First-principles data

Within r²SCAN+D3(BJ), Mg6SbPAs2 (Fmm2) (remark: doubtful: it includes the strain energy of another functional's geometry) is found to have a Mg3PAs–Mg3SbAs mixing energy (Pm endmembers as reference) of -2.615 meV/atom.